DFT results

DFT (PBEsol) gives W4NbZr (F-43m, #216) a DOS within ~0.4 eV of EF of 0.621 states/eV per atom.
DFT-LDA predicts that Na substituting for In in rocksalt indium(II) selenide (Fm-3m, #225) (substituted fraction x = 1/16) has a DOS within ~0.4 eV of EF of 0.414 states/eV per atom.
DFT (r2SCAN) gives In substituting for Zn (7-fold site) in Zn6La2Ge3 (P-62m, #189) (substituted fraction x = 1/18) a DOS within ~0.4 eV of EF of 0.212 states/eV per atom.
hybrid DFT (HSE06) predicts that Au2Pt (I4/mmm, #139) has a DOS within ~0.4 eV of EF of 0.323 states/eV per atom.
GAM gives Co8NbHf2Sc (R3m, #160) a DOS within ~0.4 eV of EF of 1.377 states/eV per atom.
DFT (PBEsol) predicts that Cr substituting for V in VMoRu (P4/nmm) (1 in 8) has a DOS within ~0.4 eV of EF of 0.829 states/eV per atom.
rev-vdW-DF2 predicts that neutral Hf on the vanadium site in RhV3Hf2 (R-3m, #166) (simulation box of 24 atoms) has a DOS within ~0.4 eV of EF of 0.944 states/eV per atom.
hybrid DFT (HSE06) gives the neutral Ga vacancy in GaZn3O4 (I-42m, #121) (simulation box of 32 atoms) a DOS within ~0.4 eV of EF of 0.042 states/eV per atom.
DFT (PBEsol) gives C substituting for N in La6In2N (Fm-3m) (1 in 4) a DOS within ~0.4 eV of EF of 1.031 states/eV per atom.
AM05 gives Cu substituting for Mg in Al2HfMg (P4/mmm, #123) (substituted fraction x = 1/8) a DOS within ~0.4 eV of EF of 0.326 states/eV per atom.
DFT-LDA predicts that P substituting for S (site 2 of 3) in Mn2TiS6 (P-3m1, #164) (substituted fraction x = 1/24) has a DOS within ~0.4 eV of EF of 0.442 states/eV per atom, a near-EF spin polarization of -22.63 %, a net μ_spin per cell of 22.18 μB and a largest single-site spin moment (m_max) of 2.899 μB.
DFT (r2SCAN) predicts that In substituting for Ni in NiO (Fm-3m) (1 in 16) (remark: not the ground state; doubtful: two programs disagree under PBEsol) has a DOS within ~0.4 eV of EF of 0.218 states/eV per atom, a net μ_spin per cell of 29 μB and a largest single-site spin moment (m_max) of 1.645 μB.